Task: estimate the RPBE//rev-vdW-DF2 result for the reaction NH* + O* → OH* + N* on Si-terminated CoSi2(111) precovered with 9.9 N per nm² (1.12 nm² surface supercell) (remark: not checked against measurements; the surface itself rearranges; the layer rearranges into a higher form than its reference, and a lower one may exist; an adsorbed state may be short-lived; may include a further rebuilding of the surface).
Answer: reaction energy with each species adsorbed separately -0.08 eV

Task: estimate the r2SCAN+rVV10 result for the reaction Br* + H* → HBr(g) (recombinative desorption) at two top atoms that face each other across a trough (Ge-Br and Ge-H) on H-terminated Si(110) except at the reaction site (surface cell area 1.25 nm²) (remark: not checked against measurements).
Answer: overall reaction energy, products separated 2.57 eV

Task: estimate the rev-vdW-DF2 result for chlorine transfer from adsorbed SiCl3N(CH3)2 to the Si-terminated HfSi(210) surface (b < c < a setting) to form adsorbed SiCl2N(CH3)2 (remark: not checked against measurements).
Answer: reaction energy with each species adsorbed separately -1.99 eV

Q: What does rev-vdW-DF2//r2SCAN+rVV10 give for the etch step *RuF + *F → RuF2(g) (the Ru is an adatom, and takes F from the terrace) on RuAl(110), terrace coverage 4.0 F/nm² (surface unit cell of 1.00 nm²) (remark: not checked against measurements; its electronic state is in doubt; r2SCAN+rVV10's magnetism here may be an artefact)?
A: The ΔE to the adsorbed final state, prior to desorption is 1.12 eV and the reaction energy to the adsorbed product in its lowest form found is 0.28 eV.

Q: What does ωB97M-V//r2SCAN+rVV10 give for the etch step *Ga + *NH2 + HBr(g) → *Ga-Br + NH3(g) (HBr turning NH2 into NH3) on GaN(0001) with a mixed termination of 75% Ga–NH2 and 25% Ga–NH3 (surface unit cell of 1.05 nm²) (remark: not checked against measurements; the polar slab has an unscreened field)?
A: The overall reaction energy at the most favorable site found, separated reactants to separated products is -1.29 eV and the E(adsorbed products) − E(separated reactants) is -0.74 eV.

Q: What does optB88-vdW//rev-vdW-DF2 give for the reaction ZrCpCl3* + SiI3* → ZrCpCl2* + SiClI3* on Si-terminated ZrSi2(021) (axes c < a < b) (remark: this method puts whole depositions too far uphill)?
A: The reaction energy with each species adsorbed separately is 0.62 eV.

Q: What does optB88-vdW//rev-vdW-DF2 give for the reaction Al(C2H5)2* + CuCl* → Al(C2H5)2Cl* + Cu* on Al/Cu-terminated η2-CuAl(001) (axes b < c < a) (remark: this method puts whole depositions too far uphill)?
A: The reaction energy with each species adsorbed separately is -0.01 eV.

Task: estimate the rev-vdW-DF2//r2SCAN+rVV10 result for the etch step (*Si)3SiH + Br(g) → (*Si)3Si• + HBr(g) (Br• taking H) on hydrogen-terminated silicon (111) with one Si-H bond per top-layer atom (1.15 nm² supercell) (remark: not checked against measurements; without the halogen atom's spin-orbit coupling).
Answer: relative energy of the separated products (separated reactants = 0) -0.51 eV